Calculated properties

With ωB97M-V without VV10//ωB97X-D3(BJ), we obtain for gaseous Os(OH)4 (name: tetrahydroxoosmium) (remark: a ground state's spin is unsure) a permanent dipole moment (PDM) of 0.69 D.

With HSE06, we obtain for $\mathrm{F_{i}}$ in gallium nitride (GaN) (total magnetic moment 1 μB for q = 0 and 0 μB for q = -1) (remark: one charge is never the lowest (negative U)) a transition level ε(0/-1) measured from the VBM of 0.68 eV and a transition level ε(0/-1) measured down from the CBM of 2.53 eV.

Calculations on InGaZnO$_4$ (R3m) containing 1.4×10²¹ cm⁻³ of W_In defects (11.1% of In sites) (crystalline, Ga and Zn in distinct layers, ordered neutral dopants, lattice constants fixed at pristine r2SCAN values, dopant site symmetry m, SOC neglected) with TASK on r²SCAN geometries (remark: not checked against measurements; one dopant per cell can't show mixed charge states; dopant states pin the Fermi level, so the carrier count is an estimate) yield a number of conduction electrons per impurity atom of 0.17.

With r²SCAN, we obtain for one Ca interstitial in FSG (SiOF) with 7% F (averaged over the lowest-energy site in each cell) (remark: not checked against measurements; the glass is a bond-switching model) a transition level ε(+2/0) measured from the VBM of 4.01 eV.

With ωB97M-V//ωB97X-D3(BJ), we obtain for the gas-phase dissociation WCl5(NEtMe)⁺ → WCl5⁺ + NEtMe (remark: not checked against measurements; the ion is at best metastable) a dissociation energy at 0 K of 2.08 eV.

With PBE0-D3(BJ), we obtain for the gas-phase reaction Ru(hfac)3 + H2O → Ru(OH)(hfac)2 + Hhfac (hfac: hexafluoroacetylacetonato) (remark: not checked against measurements) a reaction enthalpy change, ΔH$_{rxn}$ (298 K) of 141.2 kJ mol⁻¹ and an entropy change of the reaction at 298 K and 1 bar of 63 J/(mol K).

Calculations on the band of the Ge-H stretch of GeH bonded to Ge and two Si (one mode per cell) at the reacting site after the step SiH4(g) → SiH3* + H* (at two bonded surface atoms (bare Ge and bare Ge)) on otherwise H-covered Si(110) (1.3 nm² cell) with PBEsol (remark: the product may have lower forms) yield a harmonic normal-mode frequency of 1997 cm⁻¹.

Calculations on gaseous Rh(SiH3)(CO)3 (name: tricarbonyl(silyl)rhodium) with r²SCAN-D4//ωB97X-D3(BJ) (remark: not checked against measurements) yield an IE_v of 8.70 eV, a first adiabatic ionization energy of 8.28 eV, an E(neutral) − E(anion) with both at the neutral equilibrium geometry of 1.42 eV, an adiabatic electron affinity EA_ad of 1.94 eV and a vertical detachment energy of the anion of 2.54 eV.

With PBEsol, we obtain for $\mathrm{Mo_{Ge}}$ in germanium (Ge) (uncharged, 2 unpaired e⁻) (remark: from a small supercell, whose images affect the defect strongly; the host's gap nearly or wholly closes in this functional) a stretching force constant between molybdenum and each of its 4 nearest germanium atoms of 9.0 eV/Å².

Calculations on the noncentrosymmetric orthorhombic Pca2₁ polymorph of HfO$_2$ (+1% biaxially strained (011) film, homogeneous polarization reversal by polar/spacer layer interchange) with r²SCAN+rVV10 yield a mean distance moved by the anions relative to the cations of 0.556 Å and an effective anion charge averaged over the switching path of -1.93 e.

With TASK on r²SCAN geometries, we obtain for heavily Mo-doped ZnO (P6₃mc) at a doping level of 8.8×10²⁰ cm⁻³ (2.08% of Zn replaced) (regularly spaced neutral dopants, constrained to the pristine r2SCAN cell, no SO coupling) (remark: not checked against measurements) a calculated ⟨E⟩ − E$_v$ of the majority-spin impurity band in the bandgap of 1.17 eV, a calculated onset of the in-gap majority-spin impurity band (VBM set to zero) of 1.17 eV, a calculated in-gap IB maximum, E$_{max}$ − E$_v$ (majority spin) of 1.17 eV, an electron occupancy of the in-gap impurity band in the majority-spin channel of 100 %, a Mo-projected weight of the in-gap impurity band (majority spin) of 70 % and a weight of the majority-spin in-gap impurity band on the neighbors of Mo of 20 %.

With PBEsol + defect scattering theory, we obtain for off-center N on Al's site in rhodium aluminide (RhAl) in Pm$\bar{3}$m (remark: not checked against measurements) a Δρ$_0$/c in the dilute limit of 37.5 μΩ cm per at.%.